UVC2 [Pnma], (110) surface by r2SCAN -> workfunction 3.4 eV
LaY [P63/mmc] by r2SCAN -> maximum local magnetic moment 0.35 μ_B, saturation magnetic polarisation J_s 0.00 T, absolute DOS spin polarization at E_F 0.00 %, energy of the lowest non-ferromagnetic order relative to the ferromagnetic state -9 meV per magnetic atom